Calculated properties

HSE06+D3 gives C6Br6 [P21/c] (on the lattice of C6I6) a CBM effective mass of 0.67 mₑ. hybrid DFT (HSE06) predicts that KLuO2 [P6_3/mmc, no. 194] (at 10 GPa) has a calculated energy band gap of 5.7 eV. r2SCAN+rVV10 gives TiV2Cr [Immm, no. 71] a density of states N(E) averaged over approximately E_F ± 0.2 eV of 1.226 states/eV per atom and an average Fermi velocity of 3.022 10⁵ m/s. DFT (r2SCAN) gives Pt3AuSn8 [R-3, no. 148] (at 3 GPa) an atomic volume of 23 Å^3/atom. PBEsol+DMFT predicts that CoTi2S4 [C2/m, no. 12] (at 4 GPa) has a maximum long-time d-shell magnetic moment in the paramagnetic phase of 0.711 Bohr magnetons, a largest instantaneous d-shell magnetic moment of 1.531 Bohr magnetons and a quasiparticle mass enhancement of 1.901. HSE06+D3 gives ZrTiSnS6 [R3, no. 146] (+1% biaxial strain in the (0001) plane) a calculated energy band gap of 1.2 eV. GFN1-xTB (tight binding) predicts that W2SSe3 [P3m1, no. 156] has a Voigt–Reuss–Hill shear modulus of 40.07 GPa, a VRH-averaged elastic modulus E of 97.24 GPa, an elastic stiffness coefficient c11 of 189.5 GPa, an elastic stiffness coefficient c12 of 26.58 GPa and an elastic stiffness coefficient c13 of 12.44 GPa. BEEF-vdW predicts that CrB-type YGe [Cmcm] has a density of states N(E) averaged over approximately E_F ± 0.2 eV of 0.519 states/eV per atom and an average Fermi velocity of 4.633 10⁵ m/s. hybrid DFT (HSE06) predicts that KPF6 [R-3, no. 148] (+5.4% shear strain between [0001] and [11-20]) has a calculated direct band gap of 9.733 eV, a directional harmonic mean hole mass ⟨1/m_h*⟩⁻¹ of 4.495 mₑ, a strain energy of 0.885 meV atom⁻¹ and a τ_shear of 0.378 GPa. optB88-vdW gives Sc2C [P-3m1, no. 164] (at 16 GPa) an atomic volume of 15 Å^3/atom. DFT (r2SCAN) gives Ga4NPAs2 [P-4m2, no. 115] a length of lattice vector a of 3.779 Å, a unit-cell parameter c of 10.55 Å, a theoretical density of 5.218 g/cc and a mean distance to the closest neighbouring atom of 2.270 Å. optB88-vdW gives LiTiRhPb [F-43m] a lowest optical-branch frequency at the BZ center (negative for an imaginary mode) of 153.5 cm⁻¹.